Relaxed structures from a DFT study of an As vacancy near the interface of Al2O3 on Ga-terminated GaAs(001)

They can include metastable forms and reference structures, such as a clean host or a free molecule. Learned potentials proposed many of the starting structures, and made any amorphous part.

A periodic cell (Al56As47Ga56H2O95, charge +2, net moment 1 μB), relaxed in r2SCAN:
256
Lattice="11.3358 0 0 0 11.3358 0 -0.0466 0.1965 31.2178" pbc="T T T"
Ga 8.68 8.707 0.188
Ga 8.173 2.752 0.294
O 1.776 4.127 0.255
Ga 2.587 8.835 0.259
Ga 0.144 11.274 0.333
Ga 5.798 5.526 0.361
Ga 5.277 0.488 0.506
Ga 2.886 2.925 0.985
As 9.823 4.309 1.422
As 1.27 7.172 1.506
As 7.07 7.292 1.518
As 4.11 10.078 1.734
As 9.903 10.085 1.762
As 1.35 1.365 1.929
As 6.966 1.478 1.908
As 4.374 4.463 1.989
Ga 8.466 5.769 2.944
Ga 11.237 2.992 3.019
Ga 5.621 8.636 3.036
Ga 2.704 5.869 3.07
Ga 11.305 8.565 3.073
Ga 8.463 0.072 3.224
Ga 2.791 0.045 3.317
Ga 5.712 2.997 3.36
As 9.856 1.596 4.545
As 1.334 4.382 4.489
As 9.853 7.164 4.475
As 4.172 7.259 4.506
As 4.208 1.543 4.642
As 7.139 4.469 4.607
As 1.325 9.964 4.613
As 7.011 9.997 4.569
Ga 11.27 0.139 5.95
Ga 5.6 5.84 5.938
Ga 11.271 5.791 5.927
Ga 8.457 8.579 5.941
Ga 5.638 0.124 6.008
Ga 2.747 2.983 5.967
Ga 8.486 2.998 6.006
Ga 2.788 8.622 6.002
As 1.348 1.548 7.401
As 7.045 1.579 7.405
As 4.187 4.402 7.374
As 9.887 4.405 7.421
As 1.346 7.202 7.386
As 7.019 7.225 7.404
As 9.863 10.041 7.369
As 4.195 10.061 7.409
Ga 2.791 0.148 8.819
Ga 8.468 0.143 8.778
Ga 5.603 2.991 8.809
Ga 11.273 2.968 8.817
Ga 2.76 5.802 8.791
Ga 8.447 5.815 8.816
Ga 11.294 8.649 8.809
Ga 5.606 8.655 8.809
As 9.86 1.545 10.236
As 1.345 4.402 10.22
As 4.159 7.244 10.218
As 7.029 10.091 10.197
As 4.193 1.568 10.262
As 7.013 4.425 10.251
As 9.865 7.242 10.251
As 1.404 10.049 10.268
Ga 11.313 0.15 11.638
Ga 2.746 3.006 11.631
Ga 8.416 2.962 11.631
Ga 5.546 5.849 11.635
Ga 8.443 8.715 11.612
Ga 5.686 0.179 11.652
Ga 11.298 5.821 11.661
Ga 2.774 8.59 11.721
As 9.835 4.405 13.012
As 7.017 7.272 13.045
As 9.88 10.07 13.026
As 1.377 1.589 13.069
As 7.012 1.603 13.117
As 4.144 4.438 13.055
As 4.28 10.048 13.111
As 1.368 7.185 13.204
Ga 8.496 0.167 14.449
Ga 8.32 5.69 14.449
Ga 2.881 0.232 14.472
Ga 5.56 3.088 14.49
Ga 11.274 3.06 14.451
Ga 11.116 8.562 14.496
Ga 2.752 5.683 14.629
As 5.81 8.763 14.639
As 1.322 10.117 15.641
As 9.801 1.709 15.83
As 6.651 4.718 15.888
H 3.771 6.535 15.922
As 9.673 7.09 15.917
As 4.084 1.717 15.98
Ga 7.337 10.157 16.04
As 1.309 4.349 16.054
Ga 4.912 7.605 16.72
Ga 8.056 3.099 16.896
Ga 0.046 0.321 17.008
Ga 5.838 0.439 17.141
Ga 0.013 6.005 17.373
Ga 7.991 8.252 17.491
Ga 2.376 2.702 17.637
Ga 2.055 9.005 17.61
O 6.926 1.832 17.881
O 0.669 7.76 17.935
O 3.832 8.565 17.916
O 6.269 7.511 18.049
O 1.228 1.249 18.21
O 11.077 10.439 18.43
O 8.667 3.719 18.502
O 4.805 11.137 18.601
Al 10.874 8.748 18.872
O 2.931 3.851 18.979
O 11.228 5.065 18.957
O 9.243 8.047 18.958
O 2.209 10.037 19.23
Al 7.564 2.37 19.487
Al 3.96 9.721 19.464
Al 1.012 11.345 19.593
Al 10.032 3.813 19.684
Al 5.865 7.53 19.851
Al 5.258 0.671 20.038
O 6.385 3.671 20.103
Al 4.411 3.933 20.141
O 9.189 2.202 20.224
Al 1.363 4.718 20.151
O 4.916 5.857 20.157
O 6.958 0.696 20.279
O 0.378 3.122 20.339
O 1.854 6.568 20.265
O 7.374 6.76 20.421
O 6.286 9.28 20.437
O 4.366 2.091 20.647
O 4.181 8.234 20.625
O 11.277 8.569 20.602
Al 8.837 7.667 20.698
Al 7.284 5.045 20.837
O 10.891 11.242 20.812
O 9.074 4.773 20.925
O 1.842 0.858 21.019
Al 3.462 6.538 20.953
O 4.276 10.843 21.043
Al 7.411 10.503 21.242
O 3.04 4.586 21.275
O 8.775 9.323 21.288
Al 9.756 1.116 21.384
Al 0.537 7.022 21.415
Al 3.423 1.017 21.739
Al 0.921 2.206 21.711
O 0.332 5.23 21.683
Al 10.448 9.768 21.673
O 9.894 7.045 22.063
Al 5.067 9.288 22.075
O 8.565 0.272 22.251
Al 10.014 5.183 22.444
O 6.764 5.153 22.534
O 10.774 1.855 22.633
O 3.572 6.645 22.78
O 6.455 10.337 22.827
O 2.142 2.723 22.873
O 6.049 7.863 22.928
Al 2.921 4.401 23.043
O 1.028 7.642 23.007
O 6.668 2.088 23.273
Al 5.375 6.18 23.281
O 3.667 9.369 23.344
O 4.028 0.757 23.362
O 9.021 3.815 23.376
O 10.787 9.681 23.38
Al 7.235 3.761 23.552
O 4.585 4.413 23.568
Al 7.665 0.342 23.789
Al 2.624 7.904 23.77
Al 10.651 7.553 23.884
Al 7.113 8.863 24.044
Al 9.854 2.421 24.052
O 10.662 5.763 24.059
O 1.53 0.644 24.291
Al 5.321 1.555 24.259
Al 3.11 10.838 24.377
O 8.25 10.155 24.544
Al 0.429 10.627 24.525
O 2.028 4.423 24.594
Al 1.543 2.542 24.661
O 8.816 7.777 24.681
O 8.769 1.36 24.875
O 11.165 3.046 25.008
O 5.28 6.292 25.027
O 1.838 9.609 24.968
O 6.429 0.484 25.224
O 6.766 4.179 25.181
O 4.59 2.621 25.426
Al 4.964 4.442 25.357
O 2.353 7.144 25.45
Al 10.868 4.766 25.459
Al 9.492 9.366 25.504
O 11.058 8.152 25.589
O 6.081 8.942 25.571
O 10.636 10.751 25.853
O 4.005 11.356 25.863
Al 2.252 5.438 26.055
Al 1.373 8.422 26.238
Al 5.833 7.32 26.312
O 2.021 2.268 26.405
O 9.374 5.109 26.358
Al 5.659 10.504 26.377
Al 7.799 1.137 26.459
Al 8.944 7.079 26.523
Al 3.696 1.681 26.58
O 3.784 4.846 26.644
Al 7.574 4.552 26.734
O 0.631 5.224 26.773
O 7.313 6.488 26.789
O 7.926 2.773 27.062
O 8.873 8.897 27.094
O 4.619 7.224 27.578
Al 10.546 11.071 27.585
O 6.695 11.464 27.622
O 9.085 0.676 27.828
Al 0.862 2.287 27.813
O 6.063 4.513 27.848
O 2.098 9.005 27.755
O 4.824 9.828 27.84
O 10.676 3.156 28.021
O 9.916 6.902 28.022
O 0.705 0.542 28.053
Al 10.381 5.165 28.15
O 4.359 1.643 28.187
Al 4.524 5.531 28.273
Al 3.751 8.519 28.402
Al 9.015 2.65 28.462
O 11.014 9.679 28.535
O 8.635 4.504 28.794
Al 9.654 8.538 28.786
Al 4.833 11.289 28.791
Al 1.432 10.34 28.942
O 1.88 2.846 29.136
O 3.01 5.418 29.07
Al 7.699 11.446 29.244
Al 6.958 4.86 29.336
O 3.033 11.288 29.31
Al 3.159 1.721 29.53
O 0.097 5.349 29.613
O 8.43 9.831 29.728
Al 1.723 4.594 29.794
O 5.678 6.036 29.76
O 8.284 1.843 29.907
O 3.519 8.5 30.081
O 6.013 11.444 30.101
H 10.787 0.976 30.416
O 9.792 7.726 30.499
O 1.181 10.151 30.73
O 6.915 4.243 30.975
O 3.963 1.991 31.053
Ga 10.869 6.268 31.172

A periodic cell (Al56As47Ga56H2O95, charge +2, net moment 1 μB), relaxed in r2SCAN:
256
Lattice="11.3358 0 0 0 11.3358 0 -0.0466 0.1965 31.2178" pbc="T T T"
Ga 8.649 8.707 0.171
Ga 8.155 2.744 0.271
O 1.729 4.104 0.273
Ga 5.778 5.506 0.345
Ga 2.562 8.829 0.254
Ga 0.114 11.262 0.324
Ga 5.26 0.476 0.503
Ga 2.852 2.912 1
As 9.802 4.296 1.396
As 1.245 7.158 1.486
As 7.046 7.274 1.494
As 4.089 10.065 1.719
As 9.877 10.067 1.75
As 1.32 1.341 1.922
As 6.954 1.466 1.888
As 4.355 4.448 1.975
Ga 8.441 5.746 2.914
Ga 11.205 2.972 2.992
Ga 2.675 5.848 3.041
Ga 5.59 8.608 3.004
Ga 11.277 8.54 3.052
Ga 8.433 0.05 3.204
Ga 5.688 2.97 3.337
Ga 2.766 11.353 3.299
As 9.829 7.129 4.448
As 9.83 1.571 4.516
As 1.309 4.354 4.456
As 4.143 7.232 4.471
As 6.977 9.963 4.534
As 4.184 1.514 4.618
As 7.119 4.442 4.573
As 1.302 9.93 4.587
Ga 11.241 0.104 5.904
Ga 2.716 2.951 5.93
Ga 5.57 5.804 5.886
Ga 11.249 5.754 5.895
Ga 8.42 8.539 5.896
Ga 5.602 0.077 5.974
Ga 8.458 2.967 5.971
Ga 2.76 8.581 5.971
As 4.167 4.369 7.32
As 9.831 9.997 7.308
As 1.315 1.507 7.355
As 7.02 1.528 7.354
As 9.864 4.365 7.386
As 1.326 7.159 7.357
As 6.982 7.178 7.355
As 4.16 10.013 7.384
Ga 8.448 0.095 8.718
Ga 5.564 2.931 8.733
Ga 2.758 5.762 8.749
Ga 11.244 8.6 8.744
Ga 2.736 0.095 8.772
Ga 11.247 2.921 8.774
Ga 8.414 5.776 8.758
Ga 5.574 8.592 8.769
As 7.028 10.029 10.134
As 4.161 1.513 10.18
As 9.835 1.476 10.198
As 1.34 4.345 10.152
As 6.996 4.338 10.164
As 4.142 7.197 10.202
As 9.819 7.208 10.193
As 1.309 10.009 10.212
Ga 11.266 5.767 11.541
Ga 5.616 11.406 11.526
Ga 11.264 0.105 11.648
Ga 2.711 2.92 11.559
Ga 8.397 2.9 11.564
Ga 5.587 5.766 11.552
Ga 2.695 8.578 11.64
Ga 8.412 8.665 11.583
As 9.887 4.29 12.918
As 4.119 4.364 12.92
As 6.909 1.524 13.031
As 7.036 7.206 12.984
As 4.197 10.055 12.991
As 1.354 1.529 13.065
As 1.257 7.141 13.077
As 9.823 10.014 13.125
Ga 5.245 8.266 14.222
Ga 8.595 0.392 14.329
Ga 8.532 5.748 14.262
Ga 2.862 0.169 14.449
Ga 5.417 2.958 14.384
Ga 2.748 5.697 14.411
Ga 11.276 2.989 14.457
Ga 11.283 8.624 14.568
As 6.936 4.462 15.504
As 1.578 9.982 15.802
As 1.428 4.261 15.945
As 9.831 6.992 15.895
As 3.965 7.177 15.921
As 9.842 1.632 15.999
As 4.092 1.666 15.997
Ga 0.185 0.148 17.019
Ga 8.2 3.201 17.037
Ga 5.542 5.73 17.031
Ga 5.934 0.525 17.194
Ga 0.309 5.96 17.266
Ga 2.36 2.695 17.664
Ga 2.645 8.645 17.739
Ga 8.54 6.484 17.902
O 0.97 7.663 17.906
O 7.027 2.059 17.994
H 4.937 4.625 17.974
O 6.713 6.875 18.013
O 1.264 1.202 18.213
O 8.849 4.534 18.263
O 11.186 10.289 18.431
O 4.362 8.36 18.611
O 4.844 11.259 18.613
O 0.044 5.128 18.902
Al 11.12 8.582 18.867
O 2.812 3.886 19.029
O 9.598 7.574 19.07
O 2.39 9.98 19.212
Al 5.845 7.58 19.525
Al 1.125 11.253 19.573
Al 7.353 2.353 19.706
Al 10.068 4.071 19.661
Al 4.108 9.709 19.793
O 9.095 2.431 20.03
Al 5.119 0.773 20.082
Al 4.361 4.072 20.109
O 6.398 3.805 20.165
Al 1.41 4.796 20.154
O 4.918 6.026 20.222
O 6.837 0.762 20.341
O 0.313 3.215 20.348
O 1.912 6.65 20.32
O 6.093 9.321 20.354
O 7.346 6.922 20.452
O 0.029 8.666 20.644
O 4.333 2.243 20.683
Al 8.899 7.662 20.731
O 10.858 11.369 20.675
O 9.053 4.957 20.912
Al 7.228 5.22 20.897
O 1.845 0.881 21.004
Al 3.493 6.703 21.081
O 8.764 9.388 21.064
Al 9.711 1.258 21.204
O 3.91 8.437 21.162
Al 7.325 10.484 21.172
O 4.251 11.013 21.162
O 3.069 4.675 21.302
Al 0.611 7.129 21.452
Al 0.893 2.228 21.648
O 0.299 5.347 21.641
Al 10.409 9.906 21.579
Al 3.366 1.201 21.85
O 8.564 0.33 22.116
O 9.89 7.163 22.156
Al 5.027 9.277 22.307
O 10.716 1.917 22.53
Al 10.016 5.276 22.455
O 6.77 5.24 22.592
O 2.174 2.735 22.805
O 6.481 10.351 22.797
O 3.557 6.579 22.943
Al 2.988 4.481 23.064
O 1.062 7.7 23.069
O 6.059 7.883 23.055
O 6.674 2.135 23.257
O 9.019 3.873 23.331
O 10.788 9.779 23.292
Al 5.387 6.201 23.381
O 4.004 0.843 23.461
Al 7.232 3.811 23.561
O 4.637 4.393 23.643
O 3.734 9.408 23.626
Al 7.682 0.344 23.71
Al 10.667 7.607 23.873
Al 2.65 7.93 23.856
Al 9.844 2.454 23.981
O 10.677 5.812 24.069
Al 7.176 8.823 24.131
O 1.499 0.703 24.279
Al 5.353 1.609 24.289
O 8.289 10.173 24.493
Al 0.39 10.684 24.492
Al 3.087 10.904 24.482
Al 1.547 2.571 24.633
O 2.033 4.433 24.576
O 8.772 7.796 24.72
O 8.77 1.382 24.809
O 11.16 3.069 24.946
O 1.775 9.699 25.041
O 5.294 6.301 25.122
O 6.448 0.477 25.19
O 6.816 4.229 25.195
Al 5.011 4.457 25.449
Al 10.863 4.777 25.439
O 4.691 2.645 25.524
O 2.316 7.184 25.513
Al 9.486 9.398 25.527
O 11.025 8.209 25.576
O 6.138 8.96 25.643
O 10.608 10.796 25.839
O 4.003 11.407 25.948
Al 2.237 5.455 26.05
O 9.384 5.136 26.348
Al 1.334 8.48 26.27
Al 7.804 1.148 26.412
O 2.032 2.307 26.39
Al 5.854 7.346 26.388
Al 5.658 10.53 26.392
Al 8.948 7.1 26.534
Al 3.712 1.741 26.624
O 3.746 4.855 26.669
Al 7.607 4.57 26.757
O 0.622 5.213 26.764
O 7.332 6.509 26.865
O 7.93 2.777 27.031
O 8.865 8.922 27.108
O 4.602 7.237 27.611
Al 10.547 11.104 27.571
O 6.694 11.496 27.606
O 9.082 0.696 27.807
Al 0.864 2.311 27.795
O 6.031 4.52 27.812
O 2.088 9.027 27.786
O 4.826 9.841 27.862
O 0.708 0.566 28.039
O 10.669 3.167 28
O 9.953 6.928 28.007
Al 10.392 5.179 28.121
O 4.348 1.678 28.24
Al 4.489 5.54 28.286
Al 9.01 2.644 28.432
Al 3.743 8.54 28.421
O 11.007 9.706 28.517
O 8.603 4.515 28.738
Al 9.653 8.56 28.783
Al 4.807 11.309 28.799
Al 1.419 10.362 28.942
O 1.859 2.852 29.141
O 2.998 5.415 29.118
Al 7.683 11.459 29.225
Al 6.93 4.856 29.307
O 3.014 11.299 29.322
Al 3.132 1.73 29.556
O 0.077 5.344 29.607
O 5.659 6.026 29.749
O 8.42 9.848 29.72
Al 1.699 4.59 29.814
O 8.274 1.852 29.884
O 3.525 8.497 30.101
O 6.003 11.451 30.095
H 10.76 0.963 30.405
O 9.772 7.733 30.485
O 1.159 10.145 30.724
O 6.899 4.232 30.945
O 3.938 1.983 31.078
Ga 10.841 6.269 31.156

A periodic cell (Al56As47Ga56H2O95, charge +1), relaxed in r2SCAN:
256
Lattice="11.3358 0 0 0 11.3358 0 -0.0466 0.1965 31.2178" pbc="T T T"
Ga 8.642 8.697 0.165
Ga 2.559 8.826 0.246
Ga 8.154 2.728 0.27
O 1.73 4.094 0.252
Ga 5.775 5.494 0.35
Ga 0.106 11.255 0.325
Ga 5.252 0.467 0.482
Ga 2.845 2.899 0.986
As 9.792 4.289 1.399
As 1.238 7.155 1.486
As 7.036 7.268 1.498
As 4.079 10.062 1.716
As 9.861 10.06 1.75
As 1.308 1.338 1.921
As 6.937 1.454 1.882
As 4.34 4.437 1.975
Ga 8.426 5.735 2.928
Ga 11.189 2.962 3.009
Ga 5.575 8.605 3.017
Ga 2.66 5.839 3.053
Ga 11.259 8.53 3.061
Ga 8.409 0.037 3.213
Ga 5.669 2.956 3.344
Ga 2.747 11.346 3.305
As 9.801 1.561 4.525
As 1.286 4.35 4.471
As 9.808 7.123 4.461
As 4.121 7.23 4.481
As 4.158 1.507 4.628
As 7.094 4.431 4.584
As 1.279 9.925 4.595
As 6.949 9.96 4.556
Ga 11.205 0.091 5.925
Ga 11.219 5.745 5.924
Ga 5.544 5.799 5.906
Ga 8.391 8.528 5.921
Ga 5.563 0.075 6.01
Ga 2.688 2.941 5.953
Ga 8.425 2.95 5.994
Ga 2.732 8.575 5.992
As 4.133 4.371 7.338
As 9.793 9.988 7.334
As 1.274 1.499 7.369
As 6.978 1.53 7.389
As 9.825 4.353 7.408
As 1.294 7.158 7.379
As 6.95 7.169 7.38
As 4.116 10.008 7.417
Ga 2.668 0.083 8.814
Ga 8.388 0.071 8.755
Ga 11.204 2.904 8.805
Ga 5.526 2.952 8.78
Ga 2.724 5.76 8.781
Ga 8.368 5.752 8.799
Ga 5.542 8.591 8.805
Ga 11.206 8.59 8.784
As 4.099 1.523 10.188
As 9.771 1.467 10.215
As 1.294 4.344 10.172
As 6.944 4.354 10.24
As 4.109 7.193 10.232
As 9.78 7.183 10.217
As 6.981 10.011 10.188
As 1.24 10.002 10.27
Ga 5.535 0.088 11.549
Ga 2.658 2.927 11.592
Ga 8.341 2.87 11.619
Ga 11.214 5.74 11.588
Ga 8.373 8.608 11.638
Ga 11.132 0.073 11.707
Ga 5.55 5.819 11.655
Ga 2.666 8.57 11.68
As 1.232 1.542 13.047
As 9.812 4.274 12.963
As 4.081 4.364 12.963
As 4.151 10.048 13
As 6.878 1.466 13.054
As 1.216 7.136 13.095
As 6.978 7.259 13.117
As 9.685 9.99 13.197
Ga 8.461 5.72 14.334
Ga 2.728 0.155 14.355
Ga 5.446 2.951 14.363
Ga 2.742 5.748 14.439
Ga 11.095 2.875 14.517
Ga 5.573 8.75 14.53
Ga 11.216 8.619 14.566
Ga 8.114 11.334 14.597
O 6.569 10.257 15.514
As 6.946 4.355 15.622
As 1.514 9.986 15.789
As 3.997 1.661 15.916
As 1.371 4.204 15.912
As 9.843 6.96 15.905
As 4.052 7.253 15.885
As 9.614 1.496 16.031
Ga 5.422 11.234 16.613
Ga 0.076 0.134 17.003
Ga 5.548 5.734 17.028
Ga 8.006 3.05 17.343
Ga 0.304 5.904 17.267
Ga 2.679 8.532 17.647
Ga 2.277 2.694 17.665
Ga 8.586 6.45 17.916
O 0.996 7.609 17.891
H 4.93 4.659 18.047
O 6.754 6.854 18.007
O 1.232 1.175 18.193
O 8.919 4.588 18.297
O 11.191 10.257 18.439
O 4.972 10.971 18.355
O 4.38 8.236 18.64
O 0.094 5.108 18.93
Al 11.165 8.547 18.85
O 2.801 3.882 19.002
O 9.645 7.562 19.077
O 2.409 9.933 19.153
Al 5.909 7.526 19.515
Al 1.145 11.217 19.528
Al 7.443 2.382 19.635
Al 5.213 0.673 19.723
Al 10.108 4.072 19.676
Al 4.074 9.575 19.773
Al 4.421 4.048 20.012
O 6.919 0.709 20.09
O 9.162 2.447 20.094
O 6.443 3.785 20.192
Al 1.461 4.753 20.153
O 4.995 6.011 20.246
O 1.969 6.607 20.316
O 4.412 2.146 20.386
O 0.364 3.189 20.38
O 6.138 9.235 20.383
O 7.408 6.89 20.45
O 0.096 8.639 20.631
Al 8.948 7.648 20.727
O 10.913 11.353 20.686
O 9.106 4.951 20.948
Al 7.28 5.198 20.91
O 4.353 10.993 20.912
O 1.914 0.854 20.977
Al 3.547 6.658 21.067
O 8.814 9.381 21.052
Al 7.362 10.477 21.114
Al 9.761 1.242 21.214
O 3.907 8.411 21.184
O 3.156 4.62 21.273
Al 0.673 7.104 21.438
Al 3.535 1.095 21.616
Al 10.47 9.87 21.552
Al 0.952 2.184 21.668
O 0.358 5.333 21.664
O 8.539 0.352 22.061
O 9.94 7.164 22.161
Al 5.125 9.205 22.259
Al 10.069 5.266 22.465
O 10.762 1.861 22.56
O 6.817 5.225 22.606
O 6.495 10.364 22.735
O 2.137 2.801 22.833
O 3.59 6.557 22.929
Al 2.998 4.47 23.046
O 1.112 7.695 23.053
O 6.116 7.85 23.053
O 6.692 2.131 23.233
O 4.041 0.831 23.299
O 10.819 9.77 23.276
O 9.061 3.86 23.353
Al 5.416 6.163 23.367
Al 7.272 3.792 23.564
O 4.656 4.384 23.625
O 3.798 9.407 23.573
Al 7.686 0.327 23.669
Al 2.704 7.932 23.825
Al 10.73 7.606 23.85
Al 9.878 2.433 23.985
O 10.712 5.817 24.079
Al 7.224 8.775 24.141
Al 5.348 1.59 24.224
O 1.54 0.706 24.254
Al 3.116 10.913 24.377
O 8.311 10.155 24.454
Al 0.425 10.691 24.464
Al 1.566 2.595 24.612
O 2.063 4.46 24.588
O 8.788 7.781 24.726
O 8.78 1.362 24.789
O 11.178 3.065 24.963
O 1.82 9.694 24.977
O 6.456 0.466 25.149
O 5.309 6.288 25.11
O 6.823 4.21 25.194
Al 5.015 4.439 25.423
Al 10.884 4.775 25.443
O 4.677 2.625 25.463
O 2.36 7.194 25.498
Al 9.518 9.394 25.5
O 11.06 8.22 25.551
O 6.161 8.945 25.631
O 10.642 10.795 25.817
O 4.022 11.413 25.852
Al 2.262 5.468 26.052
Al 1.372 8.496 26.225
O 9.397 5.133 26.348
Al 5.662 10.527 26.345
Al 7.809 1.142 26.383
O 2.039 2.302 26.373
Al 5.861 7.334 26.376
Al 8.955 7.099 26.526
Al 3.712 1.723 26.576
O 3.771 4.846 26.666
Al 7.614 4.562 26.755
O 0.641 5.221 26.769
O 7.34 6.504 26.861
O 7.942 2.767 27.018
O 8.893 8.93 27.087
O 4.614 7.236 27.606
Al 10.555 11.097 27.552
O 6.696 11.487 27.574
O 9.086 0.684 27.789
Al 0.871 2.311 27.771
O 6.046 4.511 27.819
O 2.09 9.04 27.756
O 4.808 9.851 27.81
O 0.71 0.567 28.027
O 10.674 3.164 27.992
O 9.954 6.93 28.002
Al 10.397 5.18 28.116
O 4.348 1.664 28.194
Al 4.503 5.535 28.281
Al 9.017 2.636 28.422
Al 3.739 8.545 28.394
O 11.012 9.711 28.518
O 8.609 4.507 28.735
Al 9.659 8.563 28.775
Al 4.81 11.304 28.768
Al 1.422 10.365 28.934
O 1.869 2.856 29.115
O 3.002 5.421 29.103
Al 7.685 11.451 29.201
Al 6.939 4.85 29.311
O 3.019 11.3 29.301
Al 3.14 1.731 29.524
O 0.079 5.345 29.602
O 8.415 9.838 29.704
Al 1.703 4.59 29.796
O 5.663 6.019 29.752
O 8.274 1.841 29.87
O 3.511 8.513 30.073
O 5.999 11.445 30.067
H 10.751 0.952 30.401
O 9.77 7.729 30.478
O 1.162 10.151 30.717
O 6.898 4.219 30.945
O 3.937 1.98 31.051
Ga 10.84 6.262 31.157
